{"compound": "bis(trimethylsilyl)amine adsorbed on the bare (0001) surface of Ti", "system": "coverage 0.84 per nm², intact", "method": "vdW-DF2", "remark": "at best metastable, as a reacted form is lower in r2SCAN+rVV10", "shortest N(adsorbate)-Ti(surface) bond length [Å]": 2.52}
{"compound": "HNMe2 adsorbed on bare anatase TiO2(001)", "system": "coverage 0.78 per nm², intact", "method": "r2SCAN+rVV10", "remark": "the real surface's reconstruction is left out; the surface is metastable, as it has a lower form; a bond of the surface opens", "shortest N(adsorbate)-Ti(surface) bond length [Å]": 2.12, "closest H···O hydrogen-bonding contact, adsorbate N-H as donor [Å]": 1.57, "largest change in d(N–H) from the free to the adsorbed molecule [Å]": 0.044, "largest change in d(C–N) from the free to the adsorbed molecule [Å]": 0.024, "largest change in d(C–H) from the free to the adsorbed molecule [Å]": -0.010}